DFT results

Formula & Case & Functional & Remark & Isotropic ⁷³Ge hyperfine coupling a [MHz] & Axial ⁷³Ge hyperfine coupling b (A∥ = a + 2b) [MHz] \\
\hline
diamond-cubic germanium & Mn interstitial, at the measured lattice, charge +1, spin 2, about C3v symmetry, nucleus: Ge with 4 Ge at 2.43 to 2.51 Å and 1 Mn at 2.59 Å, 2.59 Å from the atom with the most spin, mean of 3 alike & HSE & the isotropic part lacks core polarization & 1.16 & 0.50 \\